DFT results

trigonal ReSSe in P-3m1, No. 164; r2SCAN+rVV10; density of states N(E) averaged over approximately EF ± 0.2 eV 0.612 states/eV per atom
trigonal YScCu2Ge2 in P3m1, No. 156; SevenNet-l3i5 (machine-learned potential); formation enthalpy -0.67 eV atom⁻¹
CaMgSbCl in R-3m; HSE06+D3; minimum optical phonon frequency ω_min at the Γ point (imaginary modes negative) 64.50 cm-1
monoclinic ordered SrGa1.5Al0.5 in Cm, No. 8; HSE06; formation enthalpy -0.46 eV atom⁻¹